First-principles data

* Mn on the Al site at the Σ11 (113)[1-10] symmetric tilt grain boundary in L1_2 Al3Sc, solute swapped for an Al atom 3.8 Å from the plane of the boundary, one per 1.11 nm² of boundary area: DFT-r2SCAN (remark: not checked against measurements) energy change on moving the solute from a substitutional site in bulk Al3Sc to the segregation site 0.03 eV